amorphous InGaZnO4 of low density (4.75 g/cm³), O atom (neighbours Ga at 1.86 Å (which has 4 O), Ga at 1.86 Å (3 O), In at 2.11 Å (5 O); 2.97 Å from the defect) at interstitial H (charge -1; as H on metal; nearest metals Ga at 1.5 Å and In at 3.3 Å)
functional: r²SCAN ΔSCF
remark: not checked against measurements; a learned potential made the glass; usually not the lowest form at this charge; without the cell's charged background, about 0.2 eV higher per unit of positive charge
O 1s core-level binding energy shift relative to the O average in the defect-free film: 0.14 eV

alpha-quartz SiO2 in P3221, Zr on Si's site next to a vacancy of O, charge +2, atom: O with 3 Si at 1.77 to 1.84 Å, 1.8 Å from the defect
functional: PBEsol ΔSCF on r²SCAN geometries
remark: such values missed their lab check; an unsure alignment
ΔBE(O 1s) vs. defect-free bulk: 3.32 eV